crystal, space group, case, functional, result
intermetallic Co3Ag2Cu2, No. 160, "Ni_Cu (site 2 of 2), 25% Ni-doped", SCAN+rVV10, density of states within about 0.4 eV of the Fermi level 0.678 states/eV per atom; spin polarisation near the Fermi level -58.65 %; net spin moment of the cell 11.57 μB; largest spin moment on one atom 1.938 μB
Mn5Si3-type Zr5Si3, -, "Cd_Zr (15-fold site), 1-in-20 replacement", PBEsol, density of states within about 0.4 eV of the Fermi level 0.537 states/eV per atom
intermetallic Mg2In4Ga, No. 1, -, HSE06, density of states within about 0.4 eV of the Fermi level 0.363 states/eV per atom
Ba3Nb2S7, I4/mmm, "Ta substituting for Nb, 1 in 4", N12, density of states within about 0.4 eV of the Fermi level 0.264 states/eV per atom
YSc2N3, P-3m1, "Zr substituting for Sc, 1 in 8", r²SCAN, density of states within about 0.4 eV of the Fermi level 0.091 states/eV per atom
SrRu2P2, I4/mmm, "neutral Ru-on-P antisite, 25-atom cell", r2SCAN-L, density of states within about 0.4 eV of the Fermi level 0.635 states/eV per atom
HfPt4Se9Te, No. 156, "neutral V_Pt (site 2 of 4), 45 atoms per supercell", rev-vdW-DF2, density of states within about 0.4 eV of the Fermi level 0.302 states/eV per atom
intermetallic Sc4Pt2AuAg, No. 166, "neutral Pt_Au, 32 atoms per supercell", HSE06, density of states within about 0.4 eV of the Fermi level 0.494 states/eV per atom
intermetallic Y2Au2In, No. 127, "neutral V_Y, 30 atoms per supercell", r2SCAN+SOC, density of states within about 0.4 eV of the Fermi level 0.569 states/eV per atom
Ti5Al2C3 MAX phase, -, "Zn_Al, 1-in-8 replacement", r²SCAN, density of states within about 0.4 eV of the Fermi level 0.355 states/eV per atom
CaLaN4, C2, "Na substituting for Ca, 1 in 4", r²SCAN, density of states within about 0.4 eV of the Fermi level 0.459 states/eV per atom
Ba4Ag2O (barium silver oxide), No. 11, "neutral V_Ag (site 1 of 2), 28 atoms per supercell", HSE06, density of states within about 0.4 eV of the Fermi level 0.585 states/eV per atom